## ScTi2N3 in Immm, wavelength: 633, thickness: 10
r2SCAN results
redness a*: 37
yellowness b*: 33
chroma C*: 50
share of sunlight that a flat surface absorbs: 35 %
transmittance of daylight through a film 10 nm thick: 81 %
width of the hyperbolic range of photon energy: 0.00 eV